Compound & Symmetry & Case & Theory & Computed E$_{g}$ [eV] \\
\hline
RhAgRb$_{2}$Cl$_{6}$(110) surface & Fm$\bar{3}$m & 7.0 Å thick layer & HSE06 hybrid DFT & 2.15 \\
InSbGeTe4 & R3m & sheet, 2 layers & HSE03 & 0.29 \\